DFT results

formula; space group; case; theory; proportion of lattice thermal conductivity due to interband phonon tunnelling at 300 K (Boltzmann transport, machine-learned interatomic potential) [%]; relative weight of the four-phonon channel in the scattering of phonons that carry heat, from MLIP-based Boltzmann transport at 300 K [%]; phonon mean free path at which the normalized cumulative κL reaches 0.5 (BTE with an MLFF, T = 300 K) [nm]; lattice thermal conductivity along the a axis at 300 K from the Boltzmann transport equation with a machine learning interatomic potential [W m-1 K-1]; lattice thermal conductivity κb at 300 K from BTE calculations with an ML potential [W m-1 K-1]; phonon thermal conductivity along the c axis at 300 K from the BTE with an ML potential [W m-1 K-1]
rhombohedral CaGe3Te4; R3m, no. 160; temperature: 300; Boltzmann equation in PET-MAD, on a structure that the potential relaxed and DFT didn't; 7.20; 13.6; 15.1; 2.82; 2.82; 2.37
hexagonal F3MgNa2NbS2; P-6m2, no. 187; temperature: 300; Boltzmann equation in PET-MAD, on a structure that the potential relaxed and DFT didn't; 3.49; 10.9; 14.6; 7.73; 7.73; 2.81
Ag2HgSiTe4; I-42m; temperature: 300; Boltzmann equation in PET-MAD, on a structure that the potential relaxed and DFT didn't; 9.34; 28.3; 68.1; 0.82; 0.82; 0.91
cubic Gd3LaO6; Ia-3, no. 206; temperature: 300; Boltzmann equation in PET-OMat, on a structure that the potential relaxed and DFT didn't; 9.65; 2.6; 95.0; 6.62; 6.62; 6.62
Mg4TiW2O12; R-3; temperature: 300; Boltzmann equation in PET-MAD, on a structure that the potential relaxed and DFT didn't; 25.13; 8.6; 16.9; 3.23; 3.23; 3.05
αII-oxovanadium(V) phosphate; -; temperature: 300; Boltzmann equation in PET-MAD, on a structure that the potential relaxed and DFT didn't; 3.92; 8.6; 27.3; 10.80; 10.80; 2.52
monoclinic CsTe3TlZr; P21/c, no. 14; temperature: 300; Boltzmann equation in PET-MAD, on a structure that the potential relaxed and DFT didn't; 30.43; 13.9; 4.8; 0.20; 0.15; 0.60
orthorhombic BaCd2Sb2; Pnma, no. 62; temperature: 300; Boltzmann equation in PET-MAD, on a structure that the potential relaxed and DFT didn't; 26.15; 13.6; 6.0; 0.42; 0.72; 0.39